Compound  System  Functional  Remark  log10[k(250 °C)/s⁻¹] for the adsorbed precursor state reacting
amorphous TiO2 with 4.1 OH per nm², carrying the product of O-H* + Ru(chd)(CO)3 → O-Ru(CO)3(chd·H)*  reaction Ru(CO)3(chd·H)* + H2 → Ru(CO)2(chd·H)(H2)* + CO, 1.46 nm² surface unit cell, gas-phase pressure of 10 Pa  transition-state theory on rev-vdW-DF2//r2SCAN+rVV10  not checked against measurements; a lower path may exist; one patch of a glass that a learned potential made; the ligand could probably leave far faster unaided; with estimated vibrations  -2.3